{"formula": "BaAl4O7", "sg": "C2/c", "xc": "r2SCAN", "remark": "without LO-TO splitting", "highest zone-center phonon [cm⁻¹]": 979}
{"formula": "4H-SnS2", "sg": "P6_3mc, #186", "xc": "r2SCAN", "powder d [pm/V]": 9.35, "largest d with pump and harmonic polarised alike [pm/V]": 11.1, "Miller ratio [pm/V]": 0.052}
{"formula": "Sb3O4F", "sg": "P21/c", "case": "electrons", "xc": "HSE06+SOC", "Seebeck coefficient at 600 K (doping 1e+18 per cm³) [μV/K]": -663, "Seebeck coefficient at 600 K (doping 1e+19 per cm³) [μV/K]": -464, "Seebeck coefficient at 600 K (doping 1e+20 per cm³) [μV/K]": -268, "Seebeck coefficient at 600 K (doping 1e+21 per cm³) [μV/K]": -104}
{"formula": "K1 La1 P2 S6", "sg": "P2_1/c, #14", "xc": "r2SCAN", "highest polar longitudinal frequency [cm-1]": 644}